Relaxed structures from a DFT study of a Si dangling bond (backed by three O) near the interface of SiO2 on Si(001) (model 3)

They can include metastable forms and reference structures, such as a clean host or a free molecule. Learned potentials proposed many of the starting structures, and made any amorphous part.

A reaction's end (H9NO69Si133), relaxed in r2SCAN:
212
Lattice="10.8886 0 0 0 10.8886 0 0.5359 0.1607 30.0152" pbc="T T T"
O 8.319 2.719 0.239
O 2.818 8.2 0.162
Si 4.394 4.112 0.632
Si 1.656 7.119 0.617
Si 3.938 9.323 0.628
Si 1.297 1.281 0.697
Si 9.152 9.115 0.735
Si 7.248 1.577 0.767
Si 9.439 3.784 0.822
Si 7.462 7.392 0.763
Si 2.815 5.416 1.846
Si 5.584 8.215 1.94
Si 2.838 0.044 1.969
Si 8.331 5.529 1.961
Si 0.094 8.226 1.978
Si 5.676 2.781 2.055
Si 8.3 10.855 2.087
Si 0.046 2.612 2.158
Si 4.233 1.394 3.33
Si 1.487 4.084 3.313
Si 4.224 6.768 3.257
Si 6.988 4.175 3.393
Si 9.718 6.799 3.376
Si 1.462 9.582 3.35
Si 6.846 9.572 3.405
Si 9.631 1.274 3.512
Si 2.856 8.159 4.633
Si 2.857 2.744 4.69
Si 0.165 5.434 4.731
Si 5.56 5.476 4.719
Si 8.282 8.174 4.69
Si 5.537 0.046 4.763
Si 8.295 2.746 4.754
Si 0.146 10.858 4.816
Si 1.505 1.383 6.092
Si 6.919 1.399 6.108
Si 4.212 4.1 6.073
Si 9.683 4.081 6.097
Si 1.523 6.818 6.061
Si 6.931 6.829 6.081
Si 4.178 9.522 6.062
Si 9.633 9.501 6.109
Si 8.299 5.446 7.427
Si 2.864 5.462 7.445
Si 0.132 8.147 7.432
Si 5.561 8.19 7.437
Si 2.84 10.888 7.439
Si 0.141 2.721 7.466
Si 5.563 2.752 7.453
Si 8.288 10.903 7.45
Si 4.201 1.376 8.783
Si 9.653 1.363 8.829
Si 1.508 4.086 8.806
Si 6.944 4.098 8.81
Si 4.221 6.822 8.822
Si 9.669 6.788 8.792
Si 1.472 9.525 8.798
Si 6.912 9.553 8.808
Si 8.288 8.155 10.118
Si 2.871 2.729 10.168
Si 8.288 2.733 10.19
Si 11.025 5.426 10.155
Si 5.595 5.456 10.174
Si 2.838 8.186 10.173
Si 5.546 10.933 10.155
Si 11.016 10.876 10.177
Si 1.515 1.354 11.516
Si 6.877 1.398 11.546
Si 4.245 4.088 11.538
Si 9.675 4.088 11.544
Si 1.498 6.773 11.517
Si 6.962 6.815 11.531
Si 9.623 9.494 11.494
Si 4.188 9.588 11.52
Si 10.957 8.085 12.833
Si 5.577 8.221 12.812
Si 8.214 10.843 12.811
Si 11.056 2.707 12.86
Si 2.904 5.45 12.892
Si 8.32 5.452 12.919
Si 2.848 10.924 12.947
Si 5.562 2.772 12.988
Si 9.598 1.312 14.073
Si 1.43 9.434 14.129
Si 1.56 4.05 14.228
Si 4.278 6.891 14.203
Si 6.97 4.158 14.346
Si 9.66 6.786 14.334
Si 6.882 9.523 14.254
Si 4.2 1.407 14.383
Si 10.881 10.746 15.388
Si 8.377 2.674 15.538
Si 2.816 8.176 15.523
Si 11.098 5.379 15.594
Si 5.759 5.756 15.65
Si 8.252 8.188 15.64
Si 5.577 10.898 15.68
Si 3.042 2.968 15.759
O 1.063 0.864 16.121
Si 10.112 3.633 16.796
Si 7.262 1.147 16.927
Si 4.213 4.624 16.865
Si 1.79 6.556 16.882
Si 4 9.631 16.902
Si 9.393 9.752 16.899
Si 0.825 1.994 17.256
O 2.338 2.599 17.254
Si 6.898 7.13 17.252
O 3.012 5.606 17.427
O 8.346 10.906 17.439
H 3.089 10.565 17.621
O 5.005 3.998 18.144
O 6.743 1.985 18.231
H 9.714 4.01 18.164
O 1.068 7.206 18.189
O 9.981 8.988 18.23
Si 5.377 8.535 18.396
O 11.217 1.207 18.583
Si 6.305 3.4 18.881
O 7.55 4.448 18.89
O 9.547 6.417 18.915
Si 10.601 7.657 18.928
Si 7.971 6.015 19.115
O 6.014 9.803 19.254
O 4.768 7.516 19.544
Si 10.931 1.193 20.168
O 5.851 3.131 20.393
O 11.011 8.077 20.433
O 9.341 1.128 20.53
O 7.716 6.313 20.707
Si 5.673 10.389 20.733
O 4.697 0.783 20.753
O 0.667 2.55 20.752
O 0.707 10.718 20.767
O 3.258 2.915 21.002
Si 4.732 2.33 21.231
Si 4.567 7.669 21.152
O 1.638 4.957 21.333
Si 10.936 9.37 21.395
O 7.054 10.861 21.405
O 3.041 7.271 21.508
Si 1.804 3.346 21.564
O 4.919 9.204 21.552
Si 8.611 0.214 21.664
O 9.37 9.672 21.7
O 5.533 6.693 21.995
Si 7.027 6.11 22.169
Si 2.34 6.049 22.301
O 6.984 4.552 22.632
O 5.21 2.516 22.768
O 0.823 9.041 22.76
O 8.772 0.934 23.098
O 1.576 2.938 23.11
O 3.492 5.236 23.1
O 7.765 6.953 23.342
O 1.308 6.588 23.413
Si 6.201 3.501 23.596
H 2.024 3.427 23.811
H 1.581 10.918 23.813
Si 0.698 7.977 23.972
H 10.893 0.167 24.1
O 10.05 7.731 24.327
O 7.207 2.564 24.439
N 0.914 0.347 24.506
Si 8.082 1.211 24.531
H 1 1.355 24.504
Si 3.933 5.138 24.646
O 5.339 4.355 24.666
Si 8.592 7.206 24.713
O 7.175 10.806 24.939
O 2.743 4.252 25.317
O 4.074 6.591 25.31
O 1.482 8.495 25.261
O 8.703 5.799 25.528
O 9.294 1.469 25.566
O 7.94 8.358 25.656
O 5.426 8.839 25.749
Si 6.876 9.551 25.934
H 2.988 10.522 25.912
O 0.725 2.792 26.19
Si 4.531 7.663 26.443
Si 2.166 9.424 26.407
Si 2.041 3.618 26.631
Si 10.149 2.257 26.683
O 9.319 3.61 27.041
Si 8.964 5.195 27.011
O 3.235 8.363 27.098
O 3.123 2.64 27.322
O 5.317 4.146 27.424
O 6.942 10.177 27.435
O 5.399 6.827 27.539
O 1.09 9.93 27.514
O 1.682 4.833 27.623
O 5.369 1.438 27.729
O 10.198 6.034 27.676
O 10.388 1.2 27.89
O 7.611 5.393 27.863
Si 4.576 2.818 28.008
Si 6.024 5.448 28.112
Si 6.152 0.23 28.49
Si 11.055 10.752 28.548
Si 0.585 5.553 28.564
O 9.934 9.749 29.175
O 1.346 6.762 29.315
H 7.704 7.321 29.346
O 5.1 10.192 29.302
O 7.208 0.939 29.48
O 4.421 3.107 29.596
O 10.911 4.456 29.602
H 2.348 2.4 29.731
O 5.757 5.36 29.716
O 1.012 0.31 29.853

A reaction's end (H9NO69Si133), relaxed in r2SCAN:
212
Lattice="10.8886 0 0 0 10.8886 0 0.5359 0.1607 30.0152" pbc="T T T"
O 2.853 8.209 0.139
O 8.348 2.738 0.251
Si 4.405 4.136 0.623
Si 1.683 7.13 0.593
Si 3.985 9.312 0.641
Si 1.276 1.273 0.676
Si 9.141 9.112 0.749
Si 7.28 1.59 0.765
Si 9.46 3.805 0.843
Si 7.46 7.387 0.786
Si 2.828 5.43 1.846
Si 2.844 0.047 1.94
Si 5.688 2.79 2.038
Si 8.339 5.533 1.983
Si 0.107 8.225 1.959
Si 5.594 8.205 1.979
Si 8.308 10.861 2.1
Si 0.065 2.617 2.163
Si 4.238 1.399 3.311
Si 1.503 4.092 3.315
Si 4.229 6.763 3.279
Si 1.476 9.583 3.336
Si 6.994 4.171 3.4
Si 9.736 6.808 3.379
Si 6.858 9.58 3.422
Si 9.646 1.279 3.518
Si 2.862 8.165 4.639
Si 2.873 2.748 4.688
Si 0.177 5.439 4.735
Si 5.571 5.471 4.732
Si 8.299 8.18 4.698
Si 5.538 0.057 4.763
Si 8.305 2.746 4.761
Si 0.163 10.857 4.813
Si 1.519 1.385 6.091
Si 6.926 1.401 6.113
Si 4.222 4.098 6.084
Si 9.693 4.085 6.101
Si 1.532 6.822 6.069
Si 6.945 6.832 6.085
Si 4.186 9.529 6.065
Si 9.65 9.507 6.116
Si 8.31 5.449 7.434
Si 0.143 8.15 7.443
Si 5.571 8.194 7.438
Si 2.849 10.893 7.445
Si 0.152 2.724 7.467
Si 5.575 2.753 7.464
Si 2.874 5.464 7.451
Si 8.298 10.906 7.455
Si 4.211 1.377 8.792
Si 9.664 1.367 8.833
Si 1.517 4.087 8.812
Si 6.955 4.101 8.819
Si 4.232 6.827 8.826
Si 9.678 6.79 8.801
Si 1.484 9.53 8.807
Si 6.922 9.555 8.812
Si 8.295 8.156 10.126
Si 2.881 2.732 10.176
Si 8.3 2.736 10.198
Si 11.035 5.427 10.164
Si 5.605 5.461 10.181
Si 2.851 8.189 10.181
Si 5.556 10.933 10.163
Si 11.025 10.88 10.184
Si 1.525 1.358 11.526
Si 4.253 4.093 11.544
Si 1.509 6.775 11.525
Si 6.971 6.818 11.542
Si 9.632 9.497 11.5
Si 4.2 9.59 11.533
Si 6.887 1.4 11.552
Si 9.686 4.09 11.557
Si 10.965 8.087 12.839
Si 5.587 8.222 12.828
Si 8.223 10.844 12.817
Si 11.067 2.709 12.875
Si 2.914 5.452 12.902
Si 8.33 5.455 12.931
Si 5.572 2.777 12.992
Si 2.857 10.927 12.957
Si 9.605 1.31 14.081
Si 1.436 9.434 14.136
Si 1.571 4.057 14.244
Si 4.285 6.892 14.218
Si 9.671 6.79 14.346
Si 6.899 9.524 14.266
Si 4.211 1.416 14.388
Si 6.978 4.158 14.355
Si 10.89 10.746 15.4
Si 8.389 2.675 15.546
Si 2.817 8.176 15.534
Si 11.108 5.388 15.613
Si 5.769 5.754 15.664
Si 8.271 8.193 15.66
Si 5.593 10.908 15.678
Si 3.055 2.973 15.774
O 1.074 0.883 16.102
Si 10.12 3.638 16.808
Si 7.275 1.15 16.936
Si 4.221 4.63 16.886
Si 1.793 6.566 16.914
Si 4.01 9.643 16.886
Si 9.413 9.755 16.93
Si 0.834 1.994 17.258
O 2.348 2.597 17.267
Si 6.916 7.124 17.266
O 3.016 5.61 17.445
O 8.354 10.908 17.453
H 3.106 10.572 17.621
O 6.75 1.993 18.233
O 5.013 4.011 18.168
H 9.712 4.016 18.173
O 1.075 7.21 18.228
O 9.994 8.996 18.267
Si 5.373 8.532 18.373
O 0.334 1.176 18.564
Si 6.308 3.397 18.903
O 7.552 4.448 18.935
O 9.556 6.433 18.967
Si 10.616 7.671 18.981
Si 7.98 6.016 19.149
O 6.003 9.788 19.251
O 4.717 7.514 19.494
Si 10.919 1.179 20.148
O 5.84 3.093 20.404
O 9.324 1.105 20.484
O 11.032 8.095 20.487
O 0.648 2.545 20.717
O 7.715 6.318 20.74
Si 5.659 10.355 20.735
O 4.678 0.747 20.772
O 0.709 10.729 20.779
O 3.247 2.897 21.008
Si 4.519 7.634 21.102
Si 4.716 2.298 21.241
O 1.588 4.909 21.376
Si 10.946 9.399 21.445
O 7.043 10.827 21.4
O 2.991 7.241 21.457
O 4.909 9.153 21.538
Si 8.599 0.216 21.642
Si 1.782 3.296 21.575
O 9.371 9.685 21.716
O 5.46 6.61 21.91
Si 6.958 6.076 22.161
Si 2.306 6.034 22.29
O 6.954 4.516 22.619
O 5.195 2.476 22.782
O 0.813 9.122 22.842
O 8.748 0.993 23.044
O 1.558 2.801 23.098
O 3.465 5.232 23.088
O 1.3 6.616 23.4
O 7.571 6.932 23.392
Si 6.181 3.475 23.602
H 1.961 3.291 23.824
Si 0.605 7.962 23.956
O 9.93 7.667 24.094
Si 8.101 1.219 24.5
O 7.196 2.56 24.462
Si 3.907 5.133 24.629
O 5.31 4.343 24.657
Si 8.526 7.186 24.672
O 7.208 10.799 24.901
H 2.168 0.459 25.065
H 3.617 10.54 25.075
O 2.711 4.258 25.3
O 4.062 6.599 25.28
O 1.183 8.38 25.386
O 9.333 1.459 25.52
O 8.712 5.801 25.508
N 2.739 10.674 25.552
O 7.964 8.356 25.654
O 5.446 8.855 25.72
Si 6.907 9.559 25.913
O 0.766 2.702 26.185
Si 4.528 7.682 26.396
Si 2.03 9.37 26.362
Si 2.046 3.595 26.617
Si 10.154 2.253 26.658
O 9.351 3.626 27.002
Si 8.973 5.209 26.994
O 3.221 8.433 26.988
O 3.17 2.665 27.298
O 5.349 4.154 27.418
O 6.977 10.198 27.404
O 5.371 6.844 27.512
O 0.981 9.929 27.473
O 1.649 4.797 27.608
O 10.2 6.047 27.675
O 5.413 1.449 27.766
O 7.615 5.422 27.839
O 10.332 1.201 27.883
H 3.09 0.422 27.999
Si 4.607 2.83 28.009
Si 6.027 5.474 28.095
Si 6.219 0.235 28.496
Si 10.989 10.752 28.549
Si 0.591 5.562 28.555
H 3.131 10.941 28.637
O 9.881 9.741 29.18
O 1.395 6.766 29.275
H 7.699 7.32 29.369
O 5.25 10.147 29.351
O 7.292 0.957 29.455
O 4.413 3.136 29.591
O 10.921 4.498 29.627
H 2.322 2.381 29.696
O 5.756 5.389 29.699
O 0.93 0.317 29.865

A reaction's end (H9NO69Si133), relaxed in r2SCAN:
212
Lattice="10.8886 0 0 0 10.8886 0 0.5359 0.1607 30.0152" pbc="T T T"
O 8.317 2.695 0.248
O 2.807 8.186 0.151
Si 4.388 4.101 0.636
Si 1.651 7.097 0.604
Si 3.929 9.308 0.622
Si 1.272 1.274 0.713
Si 7.244 1.556 0.777
Si 9.429 3.769 0.831
Si 7.439 7.369 0.778
Si 9.117 9.094 0.763
Si 2.812 5.409 1.851
Si 5.567 8.206 1.948
Si 2.826 0.029 1.963
Si 8.318 5.511 1.97
Si 0.083 8.203 1.967
Si 5.668 2.765 2.056
Si 8.289 10.842 2.112
Si 0.044 2.618 2.175
Si 4.22 1.38 3.328
Si 1.484 4.086 3.325
Si 4.214 6.759 3.266
Si 1.451 9.563 3.343
Si 6.977 4.158 3.399
Si 9.71 6.785 3.377
Si 6.83 9.562 3.418
Si 9.629 1.266 3.52
Si 2.846 8.151 4.638
Si 2.852 2.736 4.693
Si 0.158 5.431 4.74
Si 5.554 5.466 4.723
Si 8.275 8.163 4.692
Si 5.523 0.039 4.77
Si 8.289 2.736 4.761
Si 0.143 10.844 4.816
Si 1.501 1.373 6.093
Si 6.911 1.39 6.112
Si 4.206 4.092 6.077
Si 9.677 4.074 6.102
Si 1.516 6.813 6.069
Si 6.926 6.82 6.084
Si 4.168 9.515 6.067
Si 9.627 9.493 6.11
Si 8.295 5.441 7.431
Si 2.86 5.456 7.448
Si 11.015 8.144 7.438
Si 5.556 8.184 7.438
Si 2.835 10.883 7.444
Si 0.137 2.714 7.466
Si 5.56 2.747 7.457
Si 8.283 10.896 7.452
Si 4.197 1.372 8.786
Si 9.649 1.358 8.83
Si 1.504 4.08 8.807
Si 6.941 4.093 8.814
Si 4.218 6.818 8.823
Si 9.664 6.783 8.796
Si 1.468 9.523 8.803
Si 6.908 9.548 8.809
Si 8.284 8.152 10.12
Si 2.869 2.726 10.171
Si 8.287 2.731 10.191
Si 11.023 5.423 10.157
Si 5.593 5.455 10.176
Si 2.838 8.184 10.174
Si 5.544 10.93 10.156
Si 11.013 10.875 10.18
Si 1.513 1.353 11.52
Si 6.876 1.397 11.546
Si 4.243 4.087 11.538
Si 9.674 4.086 11.546
Si 1.499 6.771 11.516
Si 6.96 6.814 11.534
Si 9.619 9.494 11.495
Si 4.187 9.587 11.522
Si 10.958 8.086 12.829
Si 5.578 8.224 12.815
Si 8.213 10.844 12.812
Si 11.055 2.708 12.864
Si 2.905 5.451 12.891
Si 8.321 5.452 12.921
Si 2.849 10.924 12.949
Si 5.563 2.773 12.987
Si 9.596 1.313 14.075
Si 1.428 9.435 14.127
Si 1.56 4.056 14.228
Si 4.279 6.893 14.203
Si 6.97 4.158 14.345
Si 9.665 6.79 14.331
Si 6.885 9.526 14.257
Si 4.203 1.409 14.382
Si 10.886 10.751 15.39
Si 8.377 2.676 15.541
Si 2.813 8.175 15.519
Si 11.102 5.389 15.596
Si 5.766 5.761 15.647
Si 8.267 8.196 15.638
Si 5.581 10.904 15.682
Si 3.048 2.976 15.754
O 1.071 0.876 16.107
Si 10.115 3.642 16.79
Si 7.266 1.15 16.936
Si 4.22 4.632 16.86
Si 1.793 6.562 16.891
Si 4.001 9.628 16.891
Si 9.405 9.758 16.907
Si 0.831 2.006 17.244
O 2.345 2.608 17.249
Si 6.921 7.129 17.246
O 3.018 5.61 17.428
O 8.352 10.909 17.443
H 3.096 10.555 17.627
O 5.016 4.001 18.132
O 6.751 1.988 18.242
H 9.723 4.018 18.161
O 1.08 7.21 18.205
O 9.994 8.995 18.237
Si 5.393 8.534 18.369
O 11.215 1.219 18.566
Si 6.313 3.41 18.881
O 7.561 4.454 18.889
O 9.563 6.434 18.945
Si 10.62 7.674 18.951
Si 7.986 6.019 19.123
O 6.016 9.823 19.208
O 4.803 7.513 19.525
Si 10.924 1.24 20.151
O 5.843 3.157 20.391
O 11.044 8.114 20.449
O 9.331 1.191 20.504
O 4.67 0.812 20.69
O 0.674 2.604 20.705
O 7.718 6.306 20.714
Si 5.662 10.425 20.675
O 0.687 10.768 20.767
O 3.257 2.972 21.031
Si 4.585 7.68 21.128
Si 4.722 2.348 21.22
O 1.591 4.981 21.439
Si 10.904 9.423 21.39
O 7.026 10.932 21.351
O 3.061 7.269 21.474
O 4.92 9.23 21.496
Si 8.589 0.252 21.611
Si 1.786 3.361 21.59
O 9.316 9.695 21.592
O 5.546 6.725 21.999
Si 7.029 6.114 22.175
Si 2.358 6.093 22.337
O 6.972 4.558 22.643
H 3.178 10.412 22.591
O 5.234 2.488 22.755
O 0.723 9.165 22.803
O 8.764 0.926 23.061
O 1.534 2.837 23.098
O 3.505 5.249 23.111
O 7.771 6.952 23.347
H 2.442 0.616 23.539
O 1.413 6.737 23.468
N 3.159 10.787 23.53
Si 6.212 3.48 23.596
H 4.044 0.371 23.672
H 1.946 3.294 23.842
Si 0.693 8.085 23.999
O 10.067 7.689 24.329
O 7.23 2.547 24.433
Si 8.1 1.184 24.504
O 5.329 4.307 24.673
Si 3.929 5.102 24.655
Si 8.603 7.195 24.717
O 7.176 10.79 24.918
O 2.731 4.207 25.302
O 4.073 6.546 25.341
O 1.37 8.685 25.314
O 9.323 1.407 25.536
O 8.69 5.785 25.529
O 7.96 8.355 25.659
O 5.439 8.814 25.742
Si 6.885 9.54 25.924
H 2.854 10.653 26.097
O 0.758 2.676 26.159
Si 4.547 7.642 26.438
Si 2.157 9.441 26.507
Si 2.036 3.556 26.611
Si 10.161 2.212 26.653
O 9.355 3.584 26.994
Si 8.966 5.164 27
O 3.244 8.352 27.081
O 3.131 2.606 27.318
O 5.3 4.139 27.428
O 6.942 10.173 27.423
O 5.418 6.82 27.545
O 1.638 4.764 27.597
O 1.068 9.876 27.636
O 5.381 1.434 27.746
O 10.189 6.01 27.679
O 10.367 1.168 27.882
O 7.614 5.336 27.863
Si 4.572 2.806 28.016
Si 6.028 5.43 28.115
Si 6.156 0.213 28.492
Si 0.577 5.514 28.555
Si 10.999 10.738 28.605
O 9.859 9.745 29.204
O 1.369 6.714 29.292
O 5.098 10.169 29.294
H 7.692 7.301 29.358
O 7.211 0.906 29.494
O 4.397 3.102 29.602
O 10.899 4.437 29.609
H 2.32 2.347 29.703
O 5.758 5.344 29.719
O 0.91 0.316 29.93

A reaction's end (H9NO69Si133), relaxed in r2SCAN:
212
Lattice="10.8886 0 0 0 10.8886 0 0.5359 0.1607 30.0152" pbc="T T T"
O 8.332 2.712 0.24
O 2.822 8.202 0.151
Si 4.397 4.122 0.623
Si 1.661 7.117 0.605
Si 3.94 9.324 0.624
Si 1.286 1.297 0.719
Si 9.15 9.105 0.734
Si 7.256 1.571 0.758
Si 9.441 3.787 0.828
Si 7.458 7.389 0.764
Si 2.821 5.422 1.845
Si 5.585 8.22 1.942
Si 2.836 0.044 1.966
Si 5.679 2.78 2.041
Si 8.328 5.529 1.965
Si 0.096 8.219 1.97
Si 8.307 10.852 2.084
Si 0.055 2.639 2.176
Si 4.234 1.396 3.323
Si 1.497 4.102 3.326
Si 4.227 6.772 3.26
Si 1.462 9.578 3.346
Si 6.986 4.17 3.392
Si 9.72 6.799 3.376
Si 6.85 9.576 3.406
Si 9.637 1.276 3.509
Si 2.858 8.162 4.635
Si 2.864 2.747 4.692
Si 0.168 5.444 4.74
Si 5.563 5.475 4.72
Si 8.285 8.176 4.69
Si 5.539 0.051 4.762
Si 8.298 2.744 4.754
Si 0.149 10.857 4.814
Si 1.509 1.383 6.091
Si 6.922 1.4 6.11
Si 4.216 4.102 6.077
Si 9.685 4.082 6.098
Si 1.526 6.825 6.069
Si 6.935 6.83 6.081
Si 4.181 9.526 6.062
Si 9.637 9.503 6.111
Si 8.302 5.448 7.429
Si 2.867 5.464 7.45
Si 0.135 8.152 7.44
Si 5.564 8.191 7.437
Si 2.843 10.89 7.441
Si 0.144 2.722 7.466
Si 5.568 2.754 7.457
Si 8.29 10.905 7.453
Si 4.204 1.378 8.787
Si 9.657 1.365 8.832
Si 1.51 4.086 8.809
Si 6.948 4.1 8.815
Si 4.225 6.825 8.825
Si 9.671 6.789 8.797
Si 1.477 9.53 8.804
Si 6.915 9.554 8.81
Si 8.289 8.155 10.123
Si 2.874 2.73 10.173
Si 8.293 2.735 10.195
Si 11.028 5.427 10.161
Si 5.598 5.459 10.179
Si 2.843 8.188 10.178
Si 5.548 10.934 10.159
Si 11.019 10.88 10.183
Si 1.518 1.357 11.524
Si 6.88 1.399 11.55
Si 4.247 4.09 11.543
Si 1.502 6.774 11.521
Si 6.965 6.816 11.539
Si 9.626 9.496 11.498
Si 4.193 9.59 11.528
Si 9.679 4.089 11.552
Si 10.96 8.085 12.837
Si 5.581 8.222 12.822
Si 8.216 10.843 12.815
Si 11.06 2.709 12.871
Si 2.907 5.451 12.898
Si 8.324 5.454 12.928
Si 5.566 2.774 12.992
Si 2.851 10.925 12.955
Si 9.599 1.311 14.079
Si 1.431 9.433 14.134
Si 1.564 4.056 14.24
Si 4.279 6.892 14.213
Si 9.666 6.789 14.342
Si 6.891 9.523 14.263
Si 4.205 1.411 14.388
Si 6.972 4.157 14.353
Si 10.885 10.747 15.396
Si 8.381 2.674 15.546
Si 2.812 8.174 15.531
Si 11.103 5.386 15.609
Si 5.763 5.757 15.658
Si 8.267 8.193 15.653
Si 5.584 10.901 15.682
Si 3.048 2.972 15.769
O 1.072 0.88 16.1
Si 10.116 3.636 16.803
Si 7.268 1.146 16.935
Si 4.216 4.63 16.877
Si 1.789 6.564 16.909
Si 4.005 9.631 16.896
Si 9.408 9.755 16.924
Si 0.83 1.993 17.254
O 2.343 2.598 17.262
Si 6.913 7.126 17.259
O 3.014 5.61 17.441
O 8.35 10.905 17.45
H 3.099 10.563 17.626
O 6.743 1.985 18.235
O 5.011 4.006 18.155
H 9.717 4.013 18.171
O 1.075 7.21 18.224
O 9.992 8.995 18.259
Si 5.378 8.529 18.387
O 11.214 1.179 18.561
Si 6.307 3.397 18.892
O 7.555 4.443 18.908
O 9.557 6.432 18.96
Si 10.615 7.672 18.975
Si 7.981 6.011 19.129
O 5.998 9.802 19.249
O 4.758 7.508 19.527
Si 10.917 1.2 20.147
O 5.839 3.111 20.397
O 9.322 1.132 20.49
O 11.033 8.104 20.479
O 0.65 2.574 20.691
O 7.703 6.303 20.717
Si 5.652 10.382 20.728
O 4.664 0.77 20.755
O 0.698 10.746 20.78
O 3.243 2.933 20.997
Si 4.549 7.652 21.133
Si 4.706 2.321 21.228
O 1.583 4.942 21.389
Si 10.931 9.409 21.433
O 7.033 10.867 21.39
O 3.021 7.253 21.48
O 4.91 9.185 21.543
Si 8.594 0.229 21.635
Si 1.775 3.324 21.566
O 9.35 9.687 21.683
O 5.502 6.66 21.973
Si 6.993 6.078 22.162
Si 2.317 6.054 22.308
O 6.962 4.517 22.619
O 5.183 2.491 22.77
O 0.782 9.137 22.837
O 8.755 0.974 23.052
O 1.534 2.811 23.075
O 3.471 5.231 23.094
O 1.328 6.656 23.426
O 7.703 6.914 23.354
Si 6.183 3.472 23.594
H 1.964 3.246 23.819
Si 0.653 8.011 23.992
O 10.002 7.689 24.27
O 7.18 2.534 24.449
Si 8.1 1.205 24.503
Si 3.92 5.127 24.633
O 5.325 4.342 24.657
Si 8.561 7.158 24.702
H 3.133 10.718 24.717
O 7.232 10.772 24.919
O 2.737 4.241 25.31
O 4.065 6.585 25.293
O 1.345 8.503 25.347
O 9.324 1.483 25.52
O 8.71 5.754 25.515
N 2.73 10.778 25.637
O 7.904 8.286 25.67
O 5.43 8.841 25.703
Si 6.889 9.529 25.915
H 9.962 10.197 25.963
H 3.083 0.681 26.151
O 0.755 2.743 26.168
H 9.852 9.53 26.261
Si 4.545 7.665 26.406
Si 2.136 9.418 26.43
Si 2.045 3.596 26.617
Si 10.171 2.242 26.658
O 9.35 3.593 27.045
Si 8.976 5.173 27.005
O 3.257 8.387 27.054
O 3.145 2.62 27.299
O 5.324 4.147 27.413
O 6.936 10.164 27.415
O 5.413 6.83 27.506
O 1.678 4.794 27.625
O 5.377 1.436 27.728
O 10.208 6.023 27.665
O 1.209 9.938 27.658
O 10.404 1.169 27.856
O 7.621 5.378 27.856
Si 4.59 2.821 28.004
Si 6.032 5.453 28.095
Si 6.164 0.221 28.48
Si 0.591 5.541 28.558
Si 11.057 10.752 28.586
O 9.932 9.728 29.167
O 1.367 6.75 29.295
H 7.701 7.314 29.347
O 5.109 10.191 29.299
O 7.226 0.931 29.464
O 4.413 3.117 29.587
O 10.911 4.464 29.611
H 2.342 2.369 29.709
O 5.751 5.37 29.698
O 0.913 0.352 29.936
